DFT results

- hydroxylated hexagonal La2O3(0001) (10.0 OH nm⁻²), reaction OH* + MeOH → OMe* + H2O (surface group's replacement), 1.20 nm² simulation cell: r²SCAN+rVV10 formed La-O bond length in the final state (FS) 2.52 angstrom